Computed values

r2SCAN+rVV10 gives a slab model of the tetragonal HfO2 (001) surface (P42/nmc, free-standing, 6 cation layers) (indexed with a = 3.6 Å, b = 3.6 Å, c = 5.2 Å, 1 × (O → 2 Cl) per 25 Å² surface cell on each side) (remark: not checked against measurements; the film left that phase as it relaxed, and what it became depends on the search) a mean bond length of Cl bound to 1 cation (at the face with the higher vacuum level) of 2.39 Å, a mean Bader charge of Cl bound to 1 cation (at the face with the higher vacuum level) of -0.59 e, an average bond length d_avg of Cl coordinated to 3 metal atoms at the surface with higher E_vac of 2.63 Å, an average Bader charge of Cl bonded to 3 cations at the surface with the higher vacuum level of -0.66 e, an average bond length d_avg of O coordinated to 2 metal atoms at the surface with higher E_vac of 1.92 Å and an average Bader charge of O bonded to 2 cations at the surface with the higher vacuum level of -1.16 e.